First-principles data

Task: estimate the LAK on r²SCAN geometries result for an O atom (neighbours Zn at 1.88 Å (which has 4 O), Zn at 1.96 Å (4 O), Zn at 2.00 Å (3 O), Zn at 2.02 Å (4 O); 3.57 Å from the defect) at an O vacancy holding one H (charge -1; as H on metal; the missing O was bonded to 1 In, 1 Ga and 2 Zn; nearest metals Zn at 1.7 Å, Zn at 1.8 Å, Ga at 1.8 Å, In at 2.6 Å and Zn at 3.3 Å) in a-InGaZnO4 (cooling rate 270 K/ps) (remark: such values missed their lab check; a learned potential made the glass; it may ionize in a larger cell; metals trap two of the electrons, and in HSE06 such forms are almost never as stable as charge +1).
Answer: ¹⁷O quadrupole coupling C_Q (eQV_zz/h) 3.43 MHz and EFG asymmetry parameter η 0.48